First-principles data

Crystal  System  Functional  Remark  lg(r/s⁻¹) per vacant site for reaction from the gas phase at 100 °C and 1 Torr  lg(r/s⁻¹) per vacant site for reaction from the gas phase at 200 °C and 1 Torr  lg(r/s⁻¹) per vacant site for reaction from the gas phase at 300 °C and 1 Torr  lg(r/s⁻¹) per vacant site for reaction from the gas phase at 400 °C and 1 Torr  log10 of the rate constant (s⁻¹) for reaction from the adsorbed state at 100 °C  log10 of the rate constant (s⁻¹) for reaction from the adsorbed state at 200 °C
low-cristobalite SiO2(101) carrying 4.9 single (Q³) SiOH groups per 100 Å²  reaction O-B(OMe)2* + H2O → O-B(OH)(OMe)* + MeOH (co-reactant's ligand exchange; following O-H* + B(OMe)3 → O-B(OMe)2* + MeOH; the grafted B is bonded to one O of the surface), slab area 1.63 nm² per cell  transition-state theory on RPBE//r2SCAN+rVV10  r2SCAN+rVV10 missed its lab check on barriers; a higher saddle may lie on the way  -6.5  -5.0  -4.0  -3.3  0.3  2.6